Simulation summary

AgLiTaNbO6 (space group R3), on the lattice of NaLiTaNbO6 / DFT (PBEsol) / orientationally averaged effective hole mass (harmonic average) 2.059 m₀
tetragonal BaCaTi₂O₆ (space group P4/mmm, no. 123), +1.5% biaxial strain in the (001) plane, other dimensions held / DFT (PBE) (remark: doubtful) / orientationally averaged effective hole mass (harmonic average) 1.186 m₀
trigonal B₃PSb₂ (space group P3m1, no. 156), +2% biaxial strain in the (0001) plane / r2SCAN meta-GGA / orientationally averaged effective hole mass (harmonic average) 0.208 m₀ / total energy per atom referenced to zero strain 11.44 meV/atom / mean in-plane stress σ∥ (positive = tensile) 5.524 GPa
orthorhombic BaPbZr₂O₆ (space group Amm2, no. 38), -1% biaxial strain in the (100) plane / GLLB-SC (remark: doubtful) / orientationally averaged effective hole mass (harmonic average) 1.236 m₀
monoclinic MgZnO₂ (space group Cm, no. 8), +4.5% uniaxial strain along [010] / r2SCAN+rVV10 / orientationally averaged effective hole mass (harmonic average) 1.316 m₀
Cd4SeTe3 (space group Cm), +1.2% biaxial strain in the (100) plane / PW91 / orientationally averaged effective hole mass (harmonic average) 0.137 m₀ / total energy per atom referenced to zero strain 2.082 meV/atom / mean in-plane stress σ∥ (positive = tensile) 0.777 GPa
Ca4GeN4 (space group P21/c), +3% biaxial strain in the (010) plane, other dimensions held / r2SCAN+D3(BJ)-ATM (remark: doubtful) / orientationally averaged effective hole mass (harmonic average) 1.874 m₀
rhombohedral Pb₃Ge₂Te₅ (space group R3̄m, no. 166) / DFT-LDA / orientationally averaged effective hole mass (harmonic average) 0.088 m₀
trigonal Cd₃ZnS₂Se₂ (space group P3m1, no. 156) / mBJ / orientationally averaged effective hole mass (harmonic average) 0.551 m₀
monoclinic SnSiO₄ (space group C2, no. 5), +3% biaxial strain in the (100) plane / DFT (PBE) (remark: doubtful) / orientationally averaged effective hole mass (harmonic average) 1.706 m₀
Ga2PAs (space group Pmn21), +2% biaxial strain in the (001) plane / PBEsol+D3 / orientationally averaged effective hole mass (harmonic average) 0.128 m₀
rhombohedral Ga₂SeS (space group R3m, no. 160) / DFT-LDA / orientationally averaged effective hole mass (harmonic average) 0.275 m₀
CsBr (space group Fm-3m), on the lattice of CsCl / PBE+D3 (remark: doubtful) / orientationally averaged effective hole mass (harmonic average) 1.353 m₀
InVP2Cl2 (space group Pm) / PBE+D3(BJ) (remark: doubtful: the gap is so narrow that the bands may be inverted) / orientationally averaged effective hole mass (harmonic average) 0.577 m₀
monoclinic CdMgSe₂ (space group Cm, no. 8), on the lattice of CdMnSe2 / DFT-LDA / orientationally averaged effective hole mass (harmonic average) 0.321 m₀
orthorhombic SnMgO₂ (space group Aem2, no. 39) / GLLB-SC (remark: doubtful) / orientationally averaged effective hole mass (harmonic average) 1.461 m₀
CdZn2Te3 (space group P3m1), -1% uniaxial strain along [1-100] / DFT (PBE) / orientationally averaged effective hole mass (harmonic average) 0.174 m₀ / total energy per atom referenced to zero strain 0.486 meV/atom / stress along the uniaxial loading direction (positive for tension) -0.493 GPa
KScSn2O6 (space group Pmm2) / PBE+U (remark: doubtful) / orientationally averaged effective hole mass (harmonic average) 2.829 m₀
Pb2HfTiO6 (space group P4mm), -0.75% biaxial strain in the (100) plane / PBEsol+U / orientationally averaged effective hole mass (harmonic average) 0.524 m₀ / total energy per atom referenced to zero strain 1.075 meV/atom / mean in-plane stress σ∥ (positive = tensile) -1.763 GPa
SnBeS2 (space group Cm) / r2SCAN+rVV10 / orientationally averaged effective hole mass (harmonic average) 0.467 m₀
monoclinic In₃TeSeS (space group Cm, no. 8), at 1.5 GPa / PBE+D3(BJ) / orientationally averaged effective hole mass (harmonic average) 0.259 m₀
fluorite titanium dioxide / DFT (PBEsol) / orientationally averaged effective hole mass (harmonic average) 0.564 m₀ [experimental value: TiO2 (anatase, I41/amd): hole mass 0.8 m_e]
monoclinic Pb₃HfTi₂O₉ (space group Cm, no. 8) / r2SCAN meta-GGA / orientationally averaged effective hole mass (harmonic average) 0.577 m₀ / G_VRH 43.82 GPa / E_Hill 114.5 GPa / VRH Poisson's ratio 0.306 / longitudinal wave velocity of the polycrystalline aggregate 4.252 km s⁻¹
hexagonal Al₂TeSe (space group P6̄m2, no. 187) / rSCAN / orientationally averaged effective hole mass (harmonic average) 0.434 m₀
tetragonal CsKAu₂ (space group P4/mmm, no. 123) / r2SCAN meta-GGA / orientationally averaged effective hole mass (harmonic average) 0.190 m₀
4H-silicon carbide (space group P6₃mc, no. 186), +1.6% biaxial strain in the (11-20) plane / DFT (PBE) / orientationally averaged effective hole mass (harmonic average) 0.694 m₀ [experimental value: unstrained SiC (4H, P63mc): hole mass 1 m_e (300 K)]
PbI₂ (lead iodide), freestanding sheet / DFT (PBEsol) / orientationally averaged effective hole mass (harmonic average) 1.135 m₀ / average in-plane Young's modulus of the sheet 13.55 N/m
cubic cesium tin bromide / r2SCAN meta-GGA / orientationally averaged effective hole mass (harmonic average) 0.058 m₀ / G_VRH 10.13 GPa / E_Hill 26.32 GPa / second-order elastic constant C11 50.31 GPa / second-order elastic constant C12 7.64 GPa
WMoO6 (space group P21), -3% biaxial strain in the (001) plane, other dimensions held / r2SCAN meta-GGA (remark: doubtful) / orientationally averaged effective hole mass (harmonic average) 1.646 m₀
CdInAlO4 (space group R3m) / PBEsol+D3 (remark: doubtful: the differences between the cells may be largely numerical noise or rounding) / orientationally averaged effective hole mass (harmonic average) 2.733 m₀
tetragonal NaScW₂O₈ (space group I4̄, no. 82) / DFT (PBE) (remark: doubtful) / orientationally averaged effective hole mass (harmonic average) 2.097 m₀
orthorhombic Pb₂ZrTiO₆ (PZT 50/50) (space group Pmm2, no. 25), started as Pmm2 / DFT (PBEsol) (remark: doubtful) / orientationally averaged effective hole mass (harmonic average) 0.519 m₀